Simulation summary

- an O vacancy with added H near the interface of amorphous HfO2 on amorphous InGaZnO4, 1.0 Å into the amorphous InGaZnO4 from interface 1: r2SCAN (remark: one site in one model; includes a wider rearrangement of the stack; a lower structure may be missing; the passivant doesn't stay bonded at the defect; not checked against measurements) E_b (positive if bound) vs. interstitial H 5.8 Å into amorphous InGaZnO4, E_F at the valence band maximum of amorphous InGaZnO4 -0.06 eV, E_b(H) referenced to H interstitial 5.8 Å inside a-InGaZnO4, bound > 0, E_F = midgap of a-InGaZnO4 -0.06 eV, binding energy (positive if bound) relative to interstitial H 5.8 Å into the amorphous InGaZnO4, Fermi level at the CBM of amorphous InGaZnO4 -0.06 eV